DFT results

Compound & System & Functional & Remark & Result \\
\hline
Si(111), with one OH on each top Si atom & loss peak (mostly the O-H stretch of OH bonded to Si) in the infrared difference spectrum (after less before, reacting groups only, field normal to the surface, 20 cm-1 line width) of the step O-H* + HfCl4 → O-HfCl3* + HCl, 1.2 nm² cell & r2SCAN+rVV10 & an idealized termination; the product may have lower forms & harmonic wavenumber 3766 cm-1 \\
amorphous In-Ga-Zn oxide (In:Ga:Zn = 3:2:1) & metal with a share of the trapped electrons at an O vacancy (charge 0) & r²SCAN & such values missed their lab check, which had only other elements; a learned potential made the glass; some sites may ionize in a larger cell; some sites aren't minima in HSE06; some sites include a lasting rearrangement of the glass & size of the quadrupole coupling C_Q of ¹¹⁵In (mean over 28 sites where that is In) 216 MHz; size of the quadrupole coupling C_Q of ¹¹⁵In (lowest of 28 sites where that is In) 87 MHz; size of the quadrupole coupling C_Q of ¹¹⁵In (highest of 28 sites where that is In) 386 MHz; scatter (1σ) of the size of the quadrupole coupling C_Q of ¹¹⁵In (over 28 sites where that is In) 79 MHz; size of the quadrupole coupling C_Q of ¹¹⁵In (mean over the 5 sites where it's bonded to 3 O) 303 MHz; size of the quadrupole coupling C_Q of ¹¹⁵In (mean over the 14 sites where it's bonded to 4 O) 203 MHz \\
clean α-Al2O3(0001) & B atom (bonded to 3 C, and to O of the surface) of intact adsorbed BMe3, coverage 0.73 per nm² & PBEsol ΔSCF on r2SCAN+rVV10 geometries & its lab check passed, but had no case like this & core-level B 1s binding energy (from the vacuum level of the adsorbate-free surface, calibrated to one measured line) 195.32 eV \\
clean GaAs(110), strained by +1.5% in its plane & reaction Ga(CH3)3(g) → Ga(CH3)2* + CH3* (dissociative adsorption; Ga(CH3)2 goes to the As atom and CH3 to the Ga atom) at two bonded surface atoms (bare Ga and bare As), 1.39 nm² cell & r2SCAN+rVV10 & this method missed its lab check on barriers; a lower path may exist; no saddle was found; the barrier from the intact adsorbed state is unknown & activation barrier (from the start of the path) 0.00 eV \\